LDA run on antifluorite Mg2Sn (Fm-3m) finished: polycrystalline longitudinal sound velocity = 4.935 km s⁻¹, polycrystalline shear wave velocity = 2.904 km s⁻¹, Debye temperature ΘD from the average sound velocity = 327.8 K; vs measured: Debye temperature 240 K